First-principles data

* InAl3As4 [P-43m], Li on Al's site, an ordered alloy, with the pure elements as reservoirs: rev-vdW-DF2 with HSE06 band edges (remark: not checked against measurements) E_form (EF at midgap) 0.90 eV, most stable charge state with the Fermi level at midgap -2 e
* rhombohedral perovskite LaAlO3, La-site C, with the pure elements as reservoirs: r²SCAN with HSE06 band edges (remark: not checked against measurements) E_form (EF at midgap) 10.92 eV, most stable charge state with the Fermi level at midgap 1 e
* ferroelectric LiTaO3 [R3c], Ta-site Mn, with the pure elements as reservoirs: rev-vdW-DF2 with HSE06 band edges (remark: not checked against measurements) E_form (EF at midgap) 5.16 eV, most stable charge state with the Fermi level at midgap -1 e
* HfZrO4 [P21], Zr-site Be, an ordered alloy, with the pure elements as reservoirs: DFT-HSE06 (remark: a hybrid suits this metal reservoir poorly; not checked against measurements) E_form (EF at midgap) 5.50 eV, most stable charge state with the Fermi level at midgap -2 e, formation energy (charge +3, Fermi level at VBM) 5.06 eV, formation energy (charge +2, Fermi level at VBM) 5.99 eV, formation energy (charge -2, Fermi level at VBM) 11.23 eV
* luzonite Ga3AlAs4, Ga-site Zn, an ordered alloy, with the pure elements as reservoirs: r²SCAN with HSE06 band edges (remark: not checked against measurements) E_form (EF at midgap) 0.30 eV, most stable charge state with the Fermi level at midgap -1 e
* Ge4SeS3 [P-1], interstitial Ru, an ordered alloy, with the pure elements as reservoirs: DFT-HSE06 (remark: a lower state may be missing; a hybrid suits this metal reservoir poorly; not checked against measurements) E_form (EF at midgap) 0.85 eV, most stable charge state with the Fermi level at midgap 1 e, formation energy (charge +2, Fermi level at VBM) -0.67 eV, formation energy (charge +1, Fermi level at VBM) 0.03 eV, formation energy (charge 0, Fermi level at VBM) 0.89 eV, formation energy (charge -1, Fermi level at VBM) 1.82 eV
* rhombohedral Bi2Te3 [R-3m], Bi-site In, with the pure elements as reservoirs: rev-vdW-DF2 with HSE06 band edges (remark: not checked against measurements) E_form (EF at midgap) 0.07 eV, most stable charge state with the Fermi level at midgap 0.00 e
* sphalerite ZnSe, Se-site Te, with the pure elements as reservoirs: DFT-HSE06 (remark: not checked against measurements) E_form (EF at midgap) 0.77 eV, most stable charge state with the Fermi level at midgap 0.00 e, formation energy (charge 0, Fermi level at VBM) 0.77 eV
* galena (PbS) [Fm-3m], Y on Pb's site, with the pure elements as reservoirs: rev-vdW-DF2 with HSE06 band edges (remark: not checked against measurements) E_form (EF at midgap) -3.92 eV, most stable charge state with the Fermi level at midgap 1 e
* BiSbTe3 [P2/m], Sb-site Au, an ordered alloy, with the pure elements as reservoirs: r²SCAN+rVV10 with HSE06 band edges (remark: an unsure finite-size correction; not checked against measurements) E_form (EF at midgap) 0.48 eV, most stable charge state with the Fermi level at midgap -2 e
* Al4Sb3As [P-43m], Al-site Er, an ordered alloy, with the pure elements as reservoirs: DFT-HSE06 (remark: the guest's 4f shell is frozen; not checked against measurements) E_form (EF at midgap) -0.23 eV, most stable charge state with the Fermi level at midgap 0.00 e, formation energy (charge 0, Fermi level at VBM) -0.23 eV
* orthorhombic Ta3N5, Ta-site Mn, on the 8f site with 6 N neighbours at a mean 2.09 Å, with the pure elements as reservoirs: DFT-HSE06 (remark: a lower state may be missing; a hybrid suits this metal reservoir poorly; not checked against measurements) E_form (EF at midgap) 4.07 eV, most stable charge state with the Fermi level at midgap -1 e, formation energy (charge -1, Fermi level at VBM) 5.20 eV, formation energy (charge -2, Fermi level at VBM) 6.58 eV
* cubic ZnS, interstitial P, with the pure elements as reservoirs: r²SCAN with HSE06 band edges (remark: a lower state may be missing; not checked against measurements) E_form (EF at midgap) 3.85 eV, most stable charge state with the Fermi level at midgap 0.00 e
* ZrO2 [Pca21], interstitial Si, with the pure elements as reservoirs: DFT-HSE06 (remark: a lower state may be missing; not checked against measurements) E_form (EF at midgap) 0.14 eV
* MgZn3Se4 [P-43m], interstitial O, an ordered alloy, with the pure elements as reservoirs: rev-vdW-DF2 with HSE06 band edges (remark: a lower state may be missing; not checked against measurements) E_form (EF at midgap) -0.46 eV, most stable charge state with the Fermi level at midgap 0.00 e
* GaAlSb2 [P-4m2], interstitial Mg, an ordered alloy, with the pure elements as reservoirs: rev-vdW-DF2 with HSE06 band edges (remark: a lower state may be missing; the guest may have taken a host atom's site; not checked against measurements) E_form (EF at midgap) 0.82 eV, most stable charge state with the Fermi level at midgap 0.00 e
* cubic ZnTe, Te-site Se, with the pure elements as reservoirs: rev-vdW-DF2 with HSE06 band edges (remark: not checked against measurements) E_form (EF at midgap) -0.50 eV, most stable charge state with the Fermi level at midgap 0.00 e
* Al7BN8 [Cm], Al-site Ni, an ordered alloy, on the 4b site with 4 N neighbours at a mean 1.90 Å, with the pure elements as reservoirs: r²SCAN with HSE06 band edges (remark: not checked against measurements) E_form (EF at midgap) 4.48 eV, most stable charge state with the Fermi level at midgap -1 e
* zinc-blende InSb [F-43m], Re on In's site, with the pure elements as reservoirs: rev-vdW-DF2 with HSE06 band edges (remark: an unsure finite-size correction; not checked against measurements) E_form (EF at midgap) 3.29 eV, most stable charge state with the Fermi level at midgap 0.00 e
* cubic SrTiO3, Sr-site Pd, with the pure elements as reservoirs: r²SCAN with HSE06 band edges (remark: not checked against measurements) E_form (EF at midgap) 7.58 eV, most stable charge state with the Fermi level at midgap 0.00 e
* MgZnO2 [Pmc21], Zn-site Ta, an ordered alloy, with the pure elements as reservoirs: rev-vdW-DF2 with HSE06 band edges (remark: a lower state may be missing; an unsure finite-size correction; not checked against measurements) E_form (EF at midgap) -2.98 eV, most stable charge state with the Fermi level at midgap 3 e
* tetragonal BaTiO3, interstitial C, with the pure elements as reservoirs: DFT-HSE06 (remark: the perfect host is probably unstable at 0 K; a lower state may be missing; not checked against measurements) E_form (EF at midgap) 0.63 eV
* stibnite Sb2S3, Sb-site Nb, on the 4c site with 5 S neighbours at a mean 2.70 Å, with the pure elements as reservoirs: DFT-HSE06 (remark: a hybrid suits this metal reservoir poorly; not checked against measurements) E_form (EF at midgap) -1.71 eV, most stable charge state with the Fermi level at midgap 2 e, formation energy (charge +2, Fermi level at VBM) -3.55 eV, formation energy (charge +1, Fermi level at VBM) -2.56 eV, formation energy (charge 0, Fermi level at VBM) -1.29 eV, formation energy (charge -2, Fermi level at VBM) 1.69 eV
* ScAl7N8 [Cm], Sc-site Gd, an ordered alloy, with the pure elements as reservoirs: r²SCAN with HSE06 band edges (remark: the guest's 4f shell is frozen; not checked against measurements) E_form (EF at midgap) 2.00 eV, most stable charge state with the Fermi level at midgap 0.00 e